Calculated properties

| Formula | Space group | Case | observed | Method | Remark | Calculated electronic band gap [eV] |
|---|---|---|---|---|---|---|
| zincblende ZnS | - | +1% (111) biaxial strain, out-of-plane dimension fixed | unstrained ZnS (zincblende, F-43m): band gap 3.54 eV (300 K, direct) | mBJ | - | 3.7 |
| monoclinic Ge1 O6 Si2 | C2 | +0.5% biaxial strain parallel to (010) | - | PBEsol | - | 4.3 |
| tetragonal Ba2 O6 Sn1 Ta1 | P4/mmm | P = 2.5 GPa | - | PBE | - | 0.0 |
| trigonal C3 Ge1 Sn4 | P3m1 | -3.6% (11-20) biaxial strain, out-of-plane dimension fixed | - | LDA | - | 0.0 |
| orthorhombic ordered Sn0.5Si0.5O2 | Cmmm | [001]–[010] shear strain: +2.25% | - | HSE06@PBE | - | 4.2 |
| Ga1 N1 | - | - | band gap 3.39 eV (2H, 300 K) | PBEsol | - | 2.1 |
| monoclinic Sb4 Si2 Sr3 | C2/c | - | - | LDA | - | 0.5 |
| rhombohedral Bi1 In5 Sb4 | R3m | +1.5% strain applied along the [0001] axis | - | PBEsol | - | 0.0 |
| rhombohedral Al1 Ga1 In1 O6 Sc1 | R3 | - | - | PBE | - | 3.2 |
| trigonal Al2 Ge2 Sr1 | P-3m1 | lattice parameters set to CaAl2Ge2 values | - | LAK | - | 0.0 |
| monoclinic O6 Si2 Zr1 | C2 | - | - | HSE06@PBE | - | 7.0 |
| hcp Cu | P63/mmc | +3% biaxial strain in the (11-20) plane, other dimensions held | unstrained Cu (Fm-3m): band gap 0 eV (a metal, no gap) | WC | - | 0.0 |
| monoclinic O8 Ti3 V1 | Cm | -3% (001) biaxial strain, out-of-plane dimension fixed | - | PBEsol | doubtful: the gap is so narrow that the bands may be crossed or inverted | 0.1 |
| tetragonal Ga1 N1 O4 | I-4 | - | - | LDA | - | 4.2 |
| ScPb2TaSe6 | Fm-3m | - | - | PBE | - | 0.0 |
| tetragonal PbVO3 | - | +0.8% biaxial strain parallel to (110) | - | PBEsol | - | 0.0 |
| rhombohedral Pb1 S3 Zr1 | R3m | - | - | LDA | - | 0.0 |
| tetragonal Ca1 Hf3 O9 Sr2 | P4/mmm | P = 4.5 GPa | - | LAK | - | 4.6 |
| rocksalt CsBr | Fm-3m | - | CsBr (CsCl type, Pm-3m): band gap 7.3 eV (mostly low-temperature values) | GW (G0W0 from PBE) | - | 6.9 |
| Pt2ZnSe3 | P-3m1 | - | - | LDA | - | 0.0 |
| orthorhombic Ag1 Au2 Cu3 Sn2 | Amm2 | lattice parameters set to AgCu3Ni2Sn2 values | - | PBEsol | - | 0.0 |
| trigonal Al3 Cu1 Ir1 Mo3 | P3m1 | -2% biaxial strain parallel to (0001) | - | PBEsol | - | 0.0 |
| orthorhombic ordered GaP0.75As0.25 | Amm2 | +1.5% strain applied along the [100] axis | GaP0.75As0.25 (alloy, F-43m): band gap 2.12 eV (300 K, indirect, single-crystal epitaxial film, optical measurement) | HSE06@PBE | - | 2.0 |
| GeSi3 | R3m | +1.5% biaxial strain in the (0001) plane | - | PBEsol | - | 0.4 |
| trigonal ordered Mg0.5Zn0.5S0.5Se0.5 | P3m1 | +2.4% biaxial strain parallel to (0001) | - | HSE06@PBE | - | 2.9 |
| orthorhombic Cd2 Mg1 O4 Sn1 | Pmm2 | +0.8% biaxial strain parallel to (001) | - | PBE0@PBE | - | 2.2 |
| orthorhombic ordered Ga0.25Sc0.75N | Pmm2 | - | - | PBE | - | 1.1 |
| spinel Ni2GeO4 | - | +0.75% biaxial strain parallel to (001) | - | PBEsol0 | - | 4.3 |
| rhombohedral Al1 O3 Sc1 | R3c | lattice parameters set to GaAlO3 values | - | revPBE | - | 5.0 |
| w-BN | - | - | BN (hexagonal, P63/mmc): band gap 6.0 eV (direct) | GW (G0W0 from PBEsol) | - | 6.7 |
| monoclinic ordered Hf0.5Ti0.5O2 | P2_1/m | - | Hf0.5Ti0.5O2 (orthorhombic, Pbcn): optical gap 3.42 eV (nanostructure, nanocrystalline sputtered film, allowed indirect transition, optical transmission) | HSEsol | - | 4.5 |
| ScY | P-6m2 | on the lattice of DyY | - | LDA | - | 0.0 |